- C9H11ClN2O (space group P-1, No. 2), under 1.5 GPa: optB88-vdW (remark: doubtful) harmonic mean of the directional hole effective masses 1.729 mₑ
- Fe3Co2Ga3 (space group R3m, No. 160), under 3 GPa: optPBE-vdW DOS within ~0.2 eV of EF 0.803 states/eV per atom, electron spin polarization in an energy window around EF 3.59 %, largest on-site spin moment 2.519 μ_B
- BaLuAgS2Te (space group Cmcm, No. 63): r²SCAN atomic volume 27.9 Å^3/atom
- Ba3CaHf2O8 (space group P-3m1, No. 164): HSE average electron effective mass 0.42 mₑ
- C2H6S2 (space group P212121, No. 19): HSE06+D3(BJ) calculated Eg^dir 5.374 eV, harmonic mean of the directional hole effective masses 3.441 mₑ
- β-magnesium molybdate: GGA-PBEsol (remark: doubtful) harmonic mean of the directional hole effective masses 2.405 mₑ
- Ti5Pb3 (space group P63/mcm, No. 193): GGA-PBEsol atomic volume 19.4 Å^3/atom
- carbon diselenide (space group Pa-3, No. 205), under 2 GPa: HSE06+D3 density 3.550 g/cc, mean nearest-neighbor separation 1.684 angstrom, minimum nearest-neighbour distance for C 1.684 angstrom
- Pb5Se7 (space group C2/m, No. 12): PET-OMat-S (machine-learned potential) atomic volume 30.0 Å^3/atom
- LiNbPt2 (space group P4/mmm, No. 123): PET-OMAD-S (machine-learned potential) elastic constant C44 97.99 GPa, isotropic Poisson ratio (VRH) 0.286, polycrystalline longitudinal sound velocity 3.838 km/s, polycrystalline transverse sound velocity 2.102 km/s, Debye temperature ΘD from the average sound velocity 287.4 K
- RhCo3Ag3Au (space group P-4m2), on the lattice of RhCo3Ag3Cu: BEEF-vdW DOS within ~0.2 eV of EF 1.131 states/eV per atom, electron spin polarization in an energy window around EF -72.10 %, largest on-site spin moment 1.792 μ_B
- InB2NSb2 (space group P3m1), on the lattice of GaB2NSb2: LDA+SOC calculated Eg 0.00 eV
- C6F4I2 (space group P21/c, No. 14), under 0.5 GPa: HSE12 calculated Eg 4.40 eV
- Fe3B (space group I-42m), -1.2% biaxial strain in the (100) plane: GGA-PBEsol magnetic moment per atom 1.26 μB/atom
- Ge3Cl8 (space group F-43c, No. 219), under 2 GPa: M05 calculated Eg 5.57 eV
- Pd5Ag2Se (space group I4mm, No. 107), constrained to the Pd5Ag2Te lattice: optB86b-vdW calculated Eg 0.00 eV